When an In atom (bonded to 6 O; 3.59 Å from the defect) at an O vacancy holding two H (charge +2; as one H on metal and a hydroxyl; the missing O was bonded to 1 In, 1 Ga and 1 Zn; nearest metals Zn at 1.9 Å, In at 2.1 Å, Ga at 2.7 Å, Zn at 3.4 Å and Zn at 3.4 Å) in low-density amorphous InGaZnO4 (5.53 g/cm³) is calculated with LAK on r2SCAN geometries (remark: such values missed their lab check, which had only other elements; a learned potential made the glass), the ¹¹⁵In NQCC (C_Q) is -216 MHz.